LDA predicts that TiTaWAl (F-43m) has a VRH Poisson's ratio of 0.364, a longitudinal sound speed in the polycrystalline material of 4.909 km/s, an aggregate shear-wave velocity VS of 2.272 km/s and a Debye temperature ΘD from the average sound velocity of 304.5 K.
PBEsol gives Rb2ZrF6 (Fm-3m) a VRH Poisson's ratio of 0.336, a longitudinal sound speed in the polycrystalline material of 2.441 km/s, an aggregate shear-wave velocity VS of 1.213 km/s and a Debye temperature ΘD from the average sound velocity of 151.9 K.
PET-OMAD-S (machine-learned potential) gives cubic antiperovskite Sr3NSb a VRH Poisson's ratio of 0.162, a longitudinal sound speed in the polycrystalline material of 4.716 km/s, an aggregate shear-wave velocity VS of 2.996 km/s and a Debye temperature ΘD from the average sound velocity of 326.9 K.
PBEsol predicts that B1 rubidium hydride has a VRH Poisson's ratio of 0.206, a longitudinal sound speed in the polycrystalline material of 2.991 km/s, an aggregate shear-wave velocity VS of 1.819 km/s and a Debye temperature ΘD from the average sound velocity of 201.9 K.
r2SCAN gives Ti4N (Pm-3m) a VRH Poisson's ratio of 0.275, a longitudinal sound speed in the polycrystalline material of 7.746 km/s, an aggregate shear-wave velocity VS of 4.314 km/s and a Debye temperature ΘD from the average sound velocity of 587.3 K.
PBEsol predicts that TaAlRu4 (#216) has a VRH Poisson's ratio of 0.399, a longitudinal sound speed in the polycrystalline material of 5.444 km/s, an aggregate shear-wave velocity VS of 2.234 km/s and a Debye temperature ΘD from the average sound velocity of 306.1 K.
LDA predicts that rock-salt ScP (Fm-3m) has a VRH Poisson's ratio of 0.240, a longitudinal sound speed in the polycrystalline material of 7.525 km/s, an aggregate shear-wave velocity VS of 4.401 km/s and a Debye temperature ΘD from the average sound velocity of 557.9 K.
r2SCAN predicts that cubic BaNbO3 (at 5 GPa) has a VRH Poisson's ratio of 0.285, a longitudinal sound speed in the polycrystalline material of 7.093 km/s, an aggregate shear-wave velocity VS of 3.889 km/s and a Debye temperature ΘD from the average sound velocity of 543.1 K.
LDA predicts that Be5Cu (#216) has a VRH Poisson's ratio of 0.111, a longitudinal sound speed in the polycrystalline material of 9.613 km/s, an aggregate shear-wave velocity VS of 6.358 km/s and a Debye temperature ΘD from the average sound velocity of 1030 K.
r2SCAN predicts that diamond-cubic Ge (Fd-3m) has a VRH Poisson's ratio of 0.197, a HV (empirical estimate) of 8.181 GPa, a longitudinal sound speed in the polycrystalline material of 5.214 km/s, an aggregate shear-wave velocity VS of 3.203 km/s and a Debye temperature ΘD from the average sound velocity of 370.9 K. As measured, it has a Poisson's ratio of 0.28, a Knoop hardness of 800 kgf/mm² (diamond, 298 K), a longitudinal speed of sound of 5400 m/s, a transverse speed of sound of 3.18 km/s (298 K, quasi-isotropic) and a Debye temperature of 374 K (diamond, 300 K).
PBEsol predicts that BaPtSb2 (#10) has a VRH Poisson's ratio of 0.290, a longitudinal sound speed in the polycrystalline material of 3.192 km/s, an aggregate shear-wave velocity VS of 1.735 km/s and a Debye temperature ΘD from the average sound velocity of 189.5 K.
HSE06 predicts that Zr3TaN (#221) has a VRH Poisson's ratio of 0.252, a longitudinal sound speed in the polycrystalline material of 5.844 km/s, an aggregate shear-wave velocity VS of 3.364 km/s and a Debye temperature ΘD from the average sound velocity of 424.1 K.
SOGGA gives Ba2LaAsO6 (#225) a VRH Poisson's ratio of 0.307, a longitudinal sound speed in the polycrystalline material of 5.822 km/s, an aggregate shear-wave velocity VS of 3.074 km/s and a Debye temperature ΘD from the average sound velocity of 418.9 K.
PBEsol gives Fe2NiPd (#65) a VRH Poisson's ratio of 0.293, a longitudinal sound speed in the polycrystalline material of 5.932 km/s, an aggregate shear-wave velocity VS of 3.208 km/s and a Debye temperature ΘD from the average sound velocity of 464.9 K.
PBEsol+D4 gives Cs3SO4F (#215) a VRH Poisson's ratio of 0.311, a longitudinal sound speed in the polycrystalline material of 3.249 km/s, an aggregate shear-wave velocity VS of 1.703 km/s and a Debye temperature ΘD from the average sound velocity of 201.5 K.
r2SCAN gives CuHf3N4 (#221) a VRH Poisson's ratio of 0.263, a longitudinal sound speed in the polycrystalline material of 6.279 km/s, an aggregate shear-wave velocity VS of 3.561 km/s and a Debye temperature ΘD from the average sound velocity of 528.2 K.
PBEsol predicts that MgAu2Sn (#6) has a VRH Poisson's ratio of 0.379, a longitudinal sound speed in the polycrystalline material of 3.224 km/s, an aggregate shear-wave velocity VS of 1.421 km/s and a Debye temperature ΘD from the average sound velocity of 176.7 K.
PBEsol gives ordered MoSi0.5Ge0.5 (#47) a VRH Poisson's ratio of 0.352, a longitudinal sound speed in the polycrystalline material of 5.916 km/s, an aggregate shear-wave velocity VS of 2.824 km/s and a Debye temperature ΘD from the average sound velocity of 386.3 K.
PBEsol predicts that Cu4Si (#229) has a VRH Poisson's ratio of 0.334, a longitudinal sound speed in the polycrystalline material of 5.083 km/s, an aggregate shear-wave velocity VS of 2.538 km/s and a Debye temperature ΘD from the average sound velocity of 347.4 K.
optPBE-vdW gives NbAgNi4 (F-43m) a VRH Poisson's ratio of 0.302, a longitudinal sound speed in the polycrystalline material of 5.665 km/s, an aggregate shear-wave velocity VS of 3.016 km/s and a Debye temperature ΘD from the average sound velocity of 427.6 K.
PBEsol gives beryllium telluride (BeTe) (#216) a VRH Poisson's ratio of 0.225, a longitudinal sound speed in the polycrystalline material of 4.724 km/s, an aggregate shear-wave velocity VS of 2.815 km/s and a Debye temperature ΘD from the average sound velocity of 330.6 K.
PBEsol predicts that La2ZnSi (Amm2) has a VRH Poisson's ratio of 0.382, a longitudinal sound speed in the polycrystalline material of 3.513 km/s, an aggregate shear-wave velocity VS of 1.537 km/s and a Debye temperature ΘD from the average sound velocity of 175.9 K.
optB86b-vdW predicts that Fr2PdH6 (#225) has a VRH Poisson's ratio of 0.345, a longitudinal sound speed in the polycrystalline material of 2.022 km/s, an aggregate shear-wave velocity VS of 0.983 km/s and a Debye temperature ΘD from the average sound velocity of 120.2 K.
PET-OMAD-S (machine-learned potential) predicts that Ba2Ge (Fm-3m) has a VRH Poisson's ratio of 0.244, a longitudinal sound speed in the polycrystalline material of 2.930 km/s, an aggregate shear-wave velocity VS of 1.705 km/s and a Debye temperature ΘD from the average sound velocity of 162.9 K.